With Boltzmann equation in r2SCAN+rVV10, we obtain for CsGaSb3As (Pnma) (temperature: 300) an average lattice thermal conductivity at 300 K from the Boltzmann transport equation with r2SCAN of 1.85 W/(m·K), a lattice contribution to the thermal conductivity along the least conducting axis at 300 K, calculated by solving the BTE with the r²SCAN functional of 0.89 W/(m·K), a max-to-min anisotropy ratio of the phonon thermal conductivity at 300 K from r²SCAN BTE calculations of 4.23, a r2SCAN BTE mode-averaged phonon linewidth normalized by frequency at 300 K of 0.96 % and a r2SCAN BTE coherent share of κ<sub>lat</sub> at 300 K of 4.49 %.